Simulation summary

HSE06+D3(BJ) predicts that W$_3$VS$_2$Se$_6$ in P$\bar{6}$m2, hexagonal has a largest spin moment on one atom of 1.267 μB.
HSE gives EuOH in R$\bar{3}$m, rhombohedral a largest spin moment on one atom of 5.933 μB.
CAM-B3LYP gives SnFeLaPbO$_6$ in Pc, monoclinic (remark: not the ground state) a largest spin moment on one atom of 4.182 μB.
PBEsol+SOC gives vanadium(IV) sulfide in Pa$\bar{3}$, cubic a largest spin moment on one atom of 2.416 μB and a largest orbital moment on one atom, in size of 0.025 μB.
Experiment gives MnTe2 (cubic, Pa-3) an ordered moment of 5 μB (for Mn, 4.2 K). HSE gives manganese ditelluride in P$\bar{3}$m1, trigonal a largest spin moment on one atom of 4.001 μB.
HSE06+D3(BJ) gives ReV$_3$S$_6$Se$_2$ in Imm2, orthorhombic a largest spin moment on one atom of 1.178 μB.
GGA-PBEsol gives CuZrF6 in P-1 a largest spin moment on one atom of 0.762 μB.
TM gives Cr$_2$MnSiSe$_6$ in R3, rhombohedral a largest spin moment on one atom of 4.226 μB.
MVS predicts that AlCoLa$_3$S$_7$ in P6$_3$, hexagonal (FM) has a largest spin moment on one atom of 2.513 μB.
r²SCAN predicts that FeMn$_6$LuO$_{12}$ in C2/m, monoclinic has a largest spin moment on one atom of 3.930 μB.
HISS gives Tl2FeSe2 in Ibam (remark: not the ground state) a largest spin moment on one atom of 3.618 μB.
GGA-PBEsol predicts that namansilite (MnNaSi$_2$O$_6$) (FM) has a largest spin moment on one atom of 3.604 μB.